MoCl5 on the (110) surface of molybdenum precovered with 5.3 CO species per nm², A = 1.12 nm²
functional: rev-vdW-DF2
remark: this method missed its lab check on clean surfaces; an adsorbed state may be short-lived; it may split as it lands
adsorption energy (negative if bound): -5.70 eV
change in adsorption energy from the clean surface (positive if weaker): 0.63 eV

non-crystalline HfO2 carrying 6.7 fluorine atoms per nm² of surface, Ga atom (bonded to 3 C, and to O of the surface) of intact adsorbed GaMe3, θ = 0.84 nm⁻²
functional: r²SCAN on r²SCAN+rVV10 geometries
remark: one small patch, and a learned potential made the glass; the surface is metastable, as it has a lower form
Bader charge of Ga (ground state): 1.29 e
Bader charge of Ga (with the core hole, counting its charge): 1.57 e
adsorbate's gain of Bader electrons with the core hole (which overstates the charge transfer): 0.18

decomposition of SiH3Cl* to SiH2Cl* + H* over silicon-terminated tetragonal MoSi2(112) with preadsorbed molybdenum (19.4 atoms/nm²), A = 1.24 nm²
functional: optB88-vdW//rev-vdW-DF2
remark: not checked against measurements; an adsorbed state may be short-lived; it may split as it lands
reaction energy (each species adsorbed separately): -2.10 eV

Nb4N3 in I4/mmm, vacancy-mediated magnesium diffusion, occupying the Nb lattice site, associated with a missing Nb atom
functional: optB86b-vdW on r²SCAN geometries
remark: the same calculation in r2SCAN missed its lab check
activation energy of diffusion at a fixed vacancy concentration: 3.35 eV

alpha-quartz silicon dioxide, complex formed by a sulfur dopant on an oxygen site and a magnesium dopant on a silicon site, most favourable atomic arrangement for each defect charge
functional: DD-r²SCAN
remark: not checked against measurements
transition level above valence band (-1/-2): 6.17 eV
pressure coefficient of the transition level's height above the valence band (-1/-2): 61 meV/GPa
pressure coefficient of the transition level's depth below the conduction band (-1/-2): 68 meV/GPa

A-lanthana, complex formed by an yttrium dopant on a lanthanum site and a hafnium dopant on a lanthanum site, charge 0, spin 1/2, about C1 symmetry, nucleus: La with 7 O at 2.37 to 3.14 Å, with the most spin
functional: r²SCAN on HSE06 geometries
remark: the isotropic part lacks core polarization
isotropic ¹³⁹La hyperfine coupling a: 65.9 MHz
axial ¹³⁹La hyperfine coupling b (A∥ = a + 2b): 7.21 MHz

α-Al2O3 in R-3c, Mg on Al's site next to interstitial Cu, charge 0, atom: O with 3 Al at 1.84 to 1.95 Å, 1 Cu at 2.08 Å and 1 Mg at 2.09 Å, 2.1 Å from the defect
functional: r2SCAN meta-GGA
Bader charge of O (ground state): -1.63 e
change in the Bader charge of O (from the perfect crystal): 0.05 e

one H atom on free-standing monolayer 1H-WSe2 with one Se vacancy in the upper face, where it lands from below
functional: r²SCAN+rVV10
height above the sheet's mid-plane: -3.09 Å
Bader charge of H: -0.02 e
magnetic moment in the PAW sphere of H: 0.00 μB
shortest distance from the guest H to the sheet's Se: 1.50 Å
largest displacement of an atom of the sheet: 0.24 Å
net spin moment: 1 μB